{"formula": "Hf2GeSiO8", "sg": "P-4m2", "case": "+0.5% biaxial strain in the (001) plane", "xc": "GGA-PBEsol", "frequency of the lowest Γ-point optical mode (negative values denote imaginary frequencies) [1/cm]": 14.45, "ε∞ (isotropic average)": 4.052, "directionally averaged long-wavelength refractive index": 2.013, "signed birefringence (nε − nω)": 0.024}
{"formula": "hexagonal Zn9Te2SeC9", "sg": "P-62m", "xc": "HSE", "computed energy gap [eV]": 0.00}
{"formula": "cubic Zn4AgCu3Hf4Mg4", "sg": "P-43m", "xc": "rMS-RPBEl", "remark": "doubtful", "N(E) within ~0.4 eV of EF [states/eV per atom]": 0.368}
{"formula": "orthorhombic Sn2Cu3Ni3", "sg": "Pmmm", "xc": "PET-OMat-S (machine-learned potential)", "formation energy [eV per atom]": -0.08}